Simulation summary

TM gives MnAl10Au2 (space group P1) (close pair) a density of states within about 0.4 eV of the Fermi energy of 0.439 states/eV per atom, a spin polarization P close to the Fermi level of -22.37 %, a net spin magnetic moment per cell of 1.898 μB and a largest atomic spin magnetic moment of 1.975 μB.

r²SCAN+rVV10 gives Al-site Ga (Ga_Al) (site 1 of 2) in MgFeRh4Al2 (space group P4/mmm) (1/8 substitution) a density of states within about 0.4 eV of the Fermi energy of 0.210 states/eV per atom, a spin polarization P close to the Fermi level of 4.50 %, a net spin magnetic moment per cell of 17.78 μB and a largest atomic spin magnetic moment of 3.431 μB.

DFT-r2SCAN gives RuIrO4 (space group Cmmm) a density of states within about 0.4 eV of the Fermi energy of 0.457 states/eV per atom.

TASK predicts that La3NiIn5 (space group P31m) has a density of states within about 0.4 eV of the Fermi energy of 0.402 states/eV per atom.

DFT-r2SCAN predicts that a neutral Y vacancy (V_Y) (12-fold site) in Y3Ru3Ga8 (space group C2/m) (cell size N_atoms = 28) has a density of states within about 0.4 eV of the Fermi energy of 0.553 states/eV per atom.

DFT-r2SCAN gives Y-site La (La_Y) in MgYSc2Zn4 (space group R-3m) (La doping level: 25%) a density of states within about 0.4 eV of the Fermi energy of 0.586 states/eV per atom.

HISS gives Ti-site Hf (Hf_Ti) (13-fold site) in Ti4MnCu (space group P4/mmm) (1/16 substitution) a density of states within about 0.4 eV of the Fermi energy of 0.688 states/eV per atom.

TM predicts that a neutral Pd-on-Sb antisite (4-fold site) in Ca2Pd4AgSb3 (space group P-4m2) (30-atom cell) has a density of states within about 0.4 eV of the Fermi energy of 0.486 states/eV per atom.

r²SCAN+rVV10 gives CrNi14Ga (space group P4/mmm) a density of states within about 0.4 eV of the Fermi energy of 1.105 states/eV per atom, a spin polarization P close to the Fermi level of -43.81 % and a largest atomic spin magnetic moment of 2.639 μB.

DFT-PBEsol predicts that Fe substituting for W in W2B (space group I4/mcm) (6.25% Fe) has a density of states within about 0.4 eV of the Fermi energy of 0.543 states/eV per atom, a spin polarization P close to the Fermi level of -6.99 %, a net spin magnetic moment per cell of 1.147 μB and a largest atomic spin magnetic moment of 1.193 μB.

r²SCAN+SOC predicts that Se-site I (I_Se) in HfTaS2Se2 (space group P-3m1) (1/8 substitution) has a density of states within about 0.4 eV of the Fermi energy of 0.299 states/eV per atom.

optB86b-vdW gives a neutral Ba vacancy (V_Ba) in Ba2GaAl4Si3 (space group P-4m2) (cell size N_atoms = 30) a density of states within about 0.4 eV of the Fermi energy of 0.301 states/eV per atom.

r²SCAN+rVV10 gives Mo3VSe3Te5 (space group P3m1) a density of states within about 0.4 eV of the Fermi energy of 0.135 states/eV per atom, a spin polarization P close to the Fermi level of 36.98 % and a largest atomic spin magnetic moment of 1.257 μB.

TM gives Ir-site Cu (Cu_Ir) (site 3 of 3) in Ca2Ir5B4 (space group Fmmm) (1/15 substitution) a density of states within about 0.4 eV of the Fermi energy of 0.218 states/eV per atom.

DFT-PBEsol predicts that N-site P (P_N) (6-fold site) in SrHf3N4 (space group P63/mmc) (1/24 substitution) has a density of states within about 0.4 eV of the Fermi energy of 0.238 states/eV per atom.

DFT-PBEsol gives a neutral Tl self-interstitial (Tl_i) in La5Tl3 (space group C2/c) (cell size N_atoms = 32) a density of states within about 0.4 eV of the Fermi energy of 1.056 states/eV per atom.

DFT-r2SCAN predicts that La4BiAs2 (space group P21/m) has a density of states within about 0.4 eV of the Fermi energy of 0.745 states/eV per atom.

DFT (LDA) predicts that a neutral Sn vacancy (V_Sn) in Pd9AgSn2 (space group P4/mmm) (cell size N_atoms = 24) has a density of states within about 0.4 eV of the Fermi energy of 0.917 states/eV per atom.

v2-sregTM gives BaPtAl2 (space group R3m) a density of states within about 0.4 eV of the Fermi energy of 0.679 states/eV per atom.

r²SCAN+SOC predicts that Ti-site Hf (Hf_Ti) (6-fold site) in Ti4C3Bi (space group P63/mmc) (Hf doping level: 3.12%) has a density of states within about 0.4 eV of the Fermi energy of 0.471 states/eV per atom.

DFT (LDA) predicts that Pt-site Ir (Ir_Pt) (6-fold site) in SrPt4B (space group P6/mmm) (1/24 substitution) has a density of states within about 0.4 eV of the Fermi energy of 0.564 states/eV per atom.

DFT-HSE06 predicts that PtNi2Ga (space group I-4m2) has a density of states within about 0.4 eV of the Fermi energy of 0.739 states/eV per atom.

In the lab, SrFeO3 (Pm-3m) shows an ordered moment of 2.7 μB (perovskite, for Fe, 77 K, helical spin structure). DFT-HSE06 predicts that cubic perovskite SrFeO3 (space group Pm-3m) has a density of states within about 0.4 eV of the Fermi energy of 0.079 states/eV per atom, a spin polarization P close to the Fermi level of 98.80 % and a largest atomic spin magnetic moment of 3.631 μB.

DFT-PBEsol gives Ti-site Pb (Pb_Ti) in H-phase Ti2AlC (1/16 substitution) a density of states within about 0.4 eV of the Fermi energy of 0.400 states/eV per atom.